Computed values

Within r2SCAN, interstitial I in Ti2N in P42/mnm (most stable site, I next to 8 Ti and 3 N, host Ti/N displaced off the lattice sites, I taken from HI with release of H2) (remark: not checked against measurements; the lowest interstitial has a host atom off its site, which may take a high barrier to reach; in the undisturbed crystal it would dissolve less, bind to vacancies more strongly and perhaps move faster; the small cell strains the interstitial, raising its energy) is found to have a heat of solution without zero-point correction of 6.92 eV and a dissolution energy including zero-point vibrational energy of 6.95 eV.

Within LC-ωPBE-D3(BJ)/SMD//B3LYP-D4, aqueous etching of the B–O linkage of the cluster B(OH)F-OSi(OH)3, modelling borosilicate glass, by two HF molecules (3 further explicit waters, etchant at 1 mol/L, its parts already together, associative path) (remark: this method missed its lab check) is found to have a complexation free energy at 25 °C (reactant complex minus separated reactants) of 21.4 kJ/mol, a Gibbs energy of activation for TS1 measured from the separated reactants (B-F formation and H transfer, 25 °C) of 45.2 kJ/mol, a ΔG(INT) vs. separated reactants (adduct, 25 °C) of -10.0 kJ/mol and a Gibbs free energy change from the separated reactants to the product complex at 25 °C of -27.0 kJ/mol.

Within r2SCAN, a Zn atom (with a share of the trapped electrons; neighbours O at 2.05, 2.07 and 2.12 Å; nearest metal Zn at 2.38 Å; 1.41 Å from the defect) at an O vacancy with one H 4.0 Å away (charge -1; as H on metal; the missing O was bonded to 1 Ga and 2 Zn; the metals nearest to the vacant site are Zn at 1.4 Å, Zn at 1.7 Å, Ga at 2.1 Å, Ga at 3.1 Å and Zn at 3.2 Å) in amorphous gallium-zinc oxide (1:2 Ga:Zn) (remark: such values missed their lab check; a learned potential made the glass; metals trap two of the electrons, and in HSE06 such forms are almost never as stable as charge +1) is found to have a zinc-67 quadrupolar coupling C_Q of 14.4 MHz and an electric-field-gradient (EFG) asymmetry η of 0.31.

Within RPBE//rev-vdW-DF2, the reaction AlH(Cp)* → Al(Cp)* + H* on Al-terminated Ni2Al3(10-11) (remark: the top lies below the separated reactants or products) is found to have an energy barrier for the surface reaction from the adsorbed initial state of -0.23 eV.

Within ωB97M-V//ωB97X-D3(BJ), the gas-phase dissociation NbCl5(NMe3)⁻ → NbCl4(NMe3) + Cl⁻ (remark: not checked against measurements) is found to have a 0 K dissociation energy of 2.13 eV.

Within rev-vdW-DF2, a heterostructure of monolayer HfS2 on polar monolayer CuBiP2S6 (√3×√3 on 1×1 cells, rotated by 30°, the polar layer strained to fit, the polar layer's dipole away from HfS2, which lies on its side without the Cu) (remark: not checked against measurements) is found to have a d_int (distance between the layers' facing atomic planes) of 3.040 Å and a step in the planar-averaged electrostatic potential, upper vacuum minus lower of -0.340 V.

Within PBEsol on r2SCAN geometries, Ge solute in iridium monosilicide (IrSi) in Pnma (rich limits set by the pure elements or spontaneous vacancies, ignoring other compounds) (remark: the same calculation in r2SCAN missed its lab check) is found to have a Q (V_Si mechanism, equilibrium, Ir-rich, from the most stable site) of 3.40 eV and an activation energy for Si-vacancy-mediated diffusion at equilibrium under Si-rich conditions, referenced to the most stable site of 5.00 eV.

the reaction Ir(EtCp)(chd)* → Ir(chd)* + (EtCp)* on Ir(211) precovered with 1.6 (EtCp) per nm² (1.82 nm² cell, chd: 1,3-cyclohexadiene) was studied in RPBE//rev-vdW-DF2 (remark: the barrier may be far too high, as the path may not begin at the reactant's lowest pose), where its E_a,app (from the gas-phase reactant) equals 2.13 eV.

Within r2SCAN + defect scattering theory, interstitial C next to a vacancy of Ru in Ru2Al3 in I4/mmm (remark: not checked against measurements; only metastable, as the same atoms are lower as a pair) is found to have a direction-averaged residual resistivity per atomic percent in the dilute limit of 71.1 μΩ cm per at.%, an a-axis residual resistivity per atomic percent in the dilute limit of 42.9 μΩ cm per at.% and a dilute-limit defect resistivity per at.% for current along c of 128 μΩ cm per at.%.

Within HSE06 ΔSCF on r2SCAN+rVV10 geometries, a C atom (in a molecule with no bond to the surface; bonded to 2 O and C) of intact adsorbed acetic acid on α-quartz SiO2(0001) with 9.7 geminal silanols per nm² (coverage 0.70 per nm²) (remark: its lab check passed, but had no case like this; less sure, as electrons probably drifted into a level that the hole pulls down) is found to have a binding energy E_b of the carbon 1s level with respect to the vacuum level of the surface without adsorbates (calibrated to one measured line) of 295.87 eV.

Interstitial In in TiSi2 in Cmcm was studied in RPBE on r2SCAN geometries (remark: not checked against measurements; a lower, disordered structure isn't counted; it pushes an atom of Si off its site), where its dissolution energy of In, referenced to bulk In equals 5.65 eV.

An O atom (bonded to 1 In and 2 Ga; 3.18 Å from the defect) at an O vacancy holding one H (charge +1; as H on metal; the missing O was bonded to 1 In and 2 Ga; nearest metals Ga at 1.9 Å, Ga at 2.2 Å, In at 2.8 Å, In at 3.4 Å and In at 3.5 Å) in a-In–Ga–Zn–O with cation ratio In:Ga:Zn = 3:1:1 was studied in HSE06 on r2SCAN geometries (remark: such values missed their lab check; a learned potential made the glass), where its ¹⁷O quadrupolar coupling constant C_Q equals 5.87 MHz.

An O atom (bonded to 2 Si at 1.61 to 1.62 Å with an angle of 138°; 2.2 Å from the defect's centre; 1.8 Å into the amorphous SiO2 from the interface) at a Si dangling bond (backed by two O and one Si) with added Cl (charge 0; 1.8 Å into the amorphous SiO2 from the interface) in a stack of SiO2 on (110)-oriented Si was studied in HSE06 ΔSCF (remark: atoms' shifts narrowly missed their lab check; one small model of the interface), where its change in the same atom's O 1s binding energy on introducing the defect equals 0.19 eV.

polar orthorhombic (Pca21) HfO2 with Gd on 6.25% of the cation sites and compensating vacancies on 1.56% of the O sites (clamped to the polar phase's (111) plane at +1% biaxial strain, in its own lowest orientation, one quasi-random Hf30Gd2O63 cell) was studied in PBEsol (remark: not checked against measurements), where its shortest edge length of the pseudo-cubic unit cell equals 5.058 Å, its intermediate pseudocubic lattice constant equals 5.094 Å and its length of the longest pseudocubic cell edge equals 5.265 Å.

a-In-Ga-Zn-O (In:Ga:Zn = 2:1:2) containing an F_i defect was studied in HSE06 (remark: a learned potential made the glass; not checked against measurements; a lower hop is often missed; one hop doesn't show how mobile it is), where its standard deviation over sites of the lowest single-hop barrier for F migration, charge -1 equals 0.44 eV.

One impact of a neutral 50 eV Ar atom on bare TiN(100) (incident along the normal, aimed at a point 0.1 Å from the highest Ti atom, on a line that passes 0.10 Å from Ti 0.2 Å below the top and 0.10 Å from N 2.2 Å below the top, slab at 0 K) was studied in r2SCAN molecular dynamics (remark: not checked against measurements; one trajectory, not a mean), where its number of the slab's bonds left broken between the atoms that remain, after relaxing equals 5 and its count of newly formed bonds among the remaining slab atoms after relaxation equals 3.